| Compound | Space group | System | Method | Remark | Result |
|---|---|---|---|---|---|
| Ag2Al2Te3S | C2 | interstitial H, in the growth that favours it most | r2SCAN+rVV10 with HSE06 band edges | - | formation energy in the +1 charge state with the Fermi level at the valence band maximum 0.90 eV; formation energy in the -1 charge state with the Fermi level at the valence band maximum 2.59 eV |
| Mg5Se4S | Immm | interstitial Mg, in the growth that favours it most | r2SCAN with HSE06 band edges | further charges may be stable | formation energy in the +2 charge state with the Fermi level at the valence band maximum -1.28 eV |
| wurtzite magnesium telluride | - | substitutional O impurity at the Te site | DFT-HSE06 | - | (0/1-) acceptor level above the valence band 2.96 eV; (0/1-) acceptor level below the conduction band 0.42 eV |
| Au₄AgBa₂Sb₃(001) slab | P-4m2 | terminated by half a layer of Au over Sb | r2SCAN+rVV10 | - | WF 4.89 eV |
| AlInCu₂Te₄(103) slab | I-42m | terminated by half a layer of Cu over Te, from the bulk band edges | r2SCAN+rVV10 | - | ionization energy 4.78 eV |
| AlMg₂AgTe₄ | I-42m | substitutional Si impurity at the Al site | r2SCAN+rVV10 with HSE06 band edges | - | number of unpaired electrons in the +1 charge state 0.00; number of unpaired electrons in the 0 charge state 1; number of unpaired electrons in the -1 charge state 0.00 |
| quartz (silica) | P3₂21 | substitutional Mg impurity at the Si site adjacent to a Cu interstitial | DFT-HSE06 | Mg_Si–Cu_i(0) can rearrange into a lower defect; Mg_Si–Cu_i can rearrange into a lower defect | pair binding energy (> 0 is attractive) for EF = Ev + Eg/2 3.03 eV |
| Al0.492Rh0.508 | Fm-3m | random alloy | DFT-r2SCAN | - | atomic volume 14.1 Å3/atom |
| C₁₅H₁₈N₂O₂S | P-1 | missing C atom, crystallographic site 2i, (x, y, z) = (0.37, 0.86, 0.6) | r2SCAN+rVV10 with HSE06 band edges | - | (1+/0) donor level above the valence band 0.04 eV; (1+/0) donor level below the conduction band 3.90 eV |
| Mg2GeO4 | Pnma | Ge vacancy, in the growth that favours it most | r2SCAN with HSE06 band edges | further charges may be stable | energy of defect formation with the Fermi level at the gap centre 6.33 eV |
| Ba2Nb2O7 | Cmc21 | (010) surface, ending in O over BaO, from the bulk band edges | DFT-r2SCAN | - | E_vac − E_CBM 3.58 eV |
| SrSb₂ | P2₁/m | neutral missing Sb atom, 2e (0.44, 0.25, 0.89), Sb-rich environment | r2SCAN+rVV10 | - | formation enthalpy 0.39 eV |
| zincblende aluminum arsenide | - | Cᵢ diffusion, -2 charge state | RPA+ on r2SCAN's orbitals | - | migration barrier in all three dimensions 0.98 eV |
| α-Al2O3 | R-3c | Cl on O's site next to Si on Al's site | DFT-HSE06 | - | pair binding energy (> 0 is attractive) for p-type limit, EF = Ev -0.44 eV; pair binding energy (> 0 is attractive) for EF = Ev + Eg/2 -0.44 eV; pair binding energy (> 0 is attractive) for neutral pair from neutral constituents 3.15 eV |
| BiCaO₃(010) slab | P2₁/c | terminated by O over O and CaO, from the bulk band edges | DFT-HSE06 | - | ionization energy 5.25 eV |
| Mg₂GeSe₄ | I-42m | - | r2SCAN+rVV10 | - | out-of-plane distance between a layer's outermost nuclei 2.63 Å; relaxation strain of the exfoliated layer -2.4 %; center-to-center distance between adjacent layers in the bulk 4.44 Å; shortest interatomic distance between layers 3.77 Å |